First-principles data

compound & system & theory & remark & mean Sn nearest-neighbour bond length [angstrom] & off-site displacement of the tin atom [angstrom] & mean bond distance between the atom to be replaced and its first neighbours in the perfect host crystal [angstrom] \\
\hline
diamond (Fd-3m structure) in which tin substitutes for 0.781% of the carbon atoms (1.4×10²¹ impurities per cubic centimeter) & periodic array of neutral dopants, at the undoped r2SCAN lattice, site symmetry -43m & DFT-r2SCAN & not checked against measurements & 1.872 & 0.00 & 1.541 \\